Mo6NbTaTi4 (Cm) | PET-OMat-S (machine-learned potential) | V/N: 16.3 Å^3/atom
GeSi7 (R3) | GFN1-xTB (tight binding) | V/N: 20.5 Å^3/atom
PbMnSc (P63/mmc) | DFT (r2SCAN) | V/N: 20.7 Å^3/atom
ZnCaO2 (Pnma) | r2SCAN+D3(BJ) | V/N: 11.7 Å^3/atom